Simulation summary

BaSr3Sn2O8 (space group Amm2)
functional: DFT (r2SCAN)
formation energy: -2.7 eV/atom

zirconium triselenide (ZrSe3) (space group P21/m)
functional: r2SCAN+D3(BJ)
calculated E_gap: 0.6 eV
experimental value: optical gap = 1.25 eV (ZrSe3 type)

TaTe2H (space group R3m), bromine atom occupying a tellurium lattice site (Br_{Te}) (site 2 of 2), 1 in every 32 substituted
functional: r2SCAN+D3(BJ)
lattice parameter along the a axis: 3.583 Å
cell length c: 22.00 Å
mean dopant–neighbour distance over the 6 closest atoms: 2.752 Å
change in average atomic volume: -0.218 %

NbTiSi2As2 (space group P4mm), manganese atom occupying a titanium lattice site (Mn_{Ti}), 1 in every 4 substituted
functional: hybrid DFT (HSE06)
D(E) averaged from about 0.4 eV below to about 0.4 eV above EF: 0.251 states/eV per atom
spin polarization near EF: 4.74 %
M_tot per cell: 3.031 μ_B
largest local magnetic moment (spin contribution): 3.783 μ_B